{"formula": "CaBe2Ge2-type LaNi2As2", "case": "silicon on the arsenic site (5-fold site), with 25% silicon", "xc": "DFT (LDA)", "density of states N(E) averaged over approximately E_F ± 0.4 eV [states/eV per atom]": 0.540}
{"formula": "FeCoNi6", "sg": "P4/mmm", "case": "neutral nickel monovacancy (next to 4 Co and 8 Ni), 32-atom supercell", "xc": "DFT-r2SCAN", "density of states N(E) averaged over approximately E_F ± 0.4 eV [states/eV per atom]": 0.840, "spin polarization ratio near the Fermi energy [%]": -67.57, "net μ_spin per cell [μB]": 36.88, "largest on-site spin moment [μB]": 3.128}